{"formula": "gold niobium telluride Au₃NbTe₄", "sg": "#44", "xc": "vdW-DF2", "remark": "doubtful: it includes the strain energy of another functional's geometry", "energy relative to the P-43m order [meV/atom]": 91.19}